Computed values

| Compound | Symmetry | System | Functional | Remark | Electron effective mass [electron masses] |
|---|---|---|---|---|---|
| Ge2SbScTe5 | P3m1 | - | DFT (LDA) | - | 0.43 |
| Bi$_2$Sb$_2$S$_3$Te$_2$Se | - | 2D sheet | GLLB-SC | - | 0.19 |
| CdPTe$_3$ | C2/m | - | r²SCAN+D3(BJ) | - | 0.35 |
| As3N5 | Imm2 | -2.4% biaxial strain in the (100) plane | DFT (r2SCAN) | - | 0.25 |
| InB$_2$AlN$_4$ | P3m1 | - | DFT (PBE) | - | 0.38 |
| SnSi$_5$C$_6$ | P3m1 | -1.5% strain applied along the [11-20] axis | DFT (PBE) | - | 0.43 |
| ScGaAl2S6 | R3 | - | DFT (PBE) | - | 0.85 |
| HfSSe | - | sheet | MS2 | - | 0.39 |
| Zn$_8$CdMgSe$_{10}$ | P3m1 | under biaxial strain of +3% in the (10-10) plane, other dimensions fixed | DFT (PBEsol) | - | 0.09 |
| cesium hexabromopalladate(IV) | Fm-3m, #225 | in the Cs2PdI6 lattice | DFT (PBEsol) | - | 0.81 |
| BaNCTeCl | P2$_1$/m | - | DFT (PBE) | - | 1.64 |
| Mo$_2$S$_3$Se | P3m1 | (0001) biaxial strain, ε = +3% | DFT (PBEsol) | doubtful: the gap is so narrow that the bands may be inverted | 0.58 |
| Al$_2$In$_4$P$_5$Sb | Pm | uniaxially strained by -4.5% along [001], zero transverse strain | PBE+D3(BJ) | - | 0.13 |
| SnGeSi4N8 | R3m | - | GFN1-xTB (tight binding) | - | 0.48 |
| Sc$_4$ZnMgO$_8$ | F-43m | - | DFT (PBEsol) | - | 0.56 |
| AuK$_5$O$_2$I$_2$ | Pbam | external pressure of 4 GPa | DFT (PBEsol) | - | 0.63 |